Simulation summary

Crystal  Case  Method  Remark  ¹⁷O quadrupole coupling C_Q (eQV_zz/h) [MHz]
non-crystalline InGaZnO$_4$  O atom (bonded to 2 In and 1 Ga; 3.38 Å from the defect) at interstitial H (charge -1; as H on metal; nearest metals In at 1.9 Å, In at 1.9 Å, Ga at 2.8 Å, Ga at 2.8 Å and Zn at 3.2 Å)  LAK on r2SCAN geometries  such values missed their lab check; a learned potential made the glass; usually not the lowest form at this charge; includes a lasting rearrangement of the glass  3.93